Calculated properties

r2SCAN+U run on SrLa4Cr5O15 (C2/m) finished: largest spin moment within a sphere = 2.20 μB
r2SCAN+rVV10 run on VP5O15 (P21/m) finished: largest spin moment within a sphere = 0.72 μB
r²SCAN run on Li2NpTiS4 (P2/m) finished: largest spin moment within a sphere = 3.30 μB
r2SCAN+rVV10 run on OsCl2F2 (Cmmm) finished: largest spin moment within a sphere = 0.90 μB
r²SCAN run on Mn2In9 (P21/c) finished: largest spin moment within a sphere = 3.82 μB, mean spin splitting in the top 1 eV of filled states = 0.075 eV, mean spin splitting in the bottom 1 eV of empty states = 0.077 eV, largest spin polarisation of a current = 14 %, best other order less best altermagnet = 2.2 meV per magnetic atom
r2SCAN+U+rVV10 run on GaVBr4 (C2/m) finished: largest spin moment within a sphere = 2.52 μB, best other order less best altermagnet = -112 meV per magnetic atom
r²SCAN run on ZrTi2Bi (Cmcm) finished: largest spin moment within a sphere = 0.70 μB
r²SCAN run on Bi2CrO6 (P42/mnm) finished: largest spin moment within a sphere = 2.23 μB, best other order less best altermagnet = -1.7 meV per magnetic atom